formula & space group & system & functional & remark & surface energy [J/m2] \\
\hline
MoN & P63/mmc, no. 194 & (11-20) slab, t_film = 4.3 Å & MACE-MPA-0 (machine-learned potential) & - & 1.98 \\
double perovskite Ba2YNbO6 & - & (110) slab, t_film = 12.0 Å & GGA-PBEsol & doubtful: it includes the strain energy of another functional's geometry & 1.28 \\
PdPtGe2 & Pmn21 & (100) surface, 5.5 Å film & GGA-PBEsol & - & 1.38 \\
SrZrO3 & Pnma, no. 62 & (001) slab, t_film = 8.6 Å & rigid-ion Morse (force field) & - & 1.86 \\
NiAs-type AlAs & P63/mmc & (11-20) surface, 9.4 Å film & PBE+D3(BJ) & doubtful: it includes the strain energy of another functional's geometry & 1.10 \\
YLuV2O8 & I-4m2, no. 119 & (100) slab, t_film = 7.1 Å & PET-MAD-S 1.6+D3(BJ) (machine-learned potential) & - & 0.77 \\
rock-salt YBi & - & (001) slab, t_film = 15.8 Å & RPBE & doubtful: it includes the strain energy of another functional's geometry & 0.37 \\
beta-Li2SO4 & P21/c, no. 14 & (001) slab, t_film = 8.0 Å & r2SCAN+D4 & doubtful: it includes the strain energy of another functional's geometry & 0.37 \\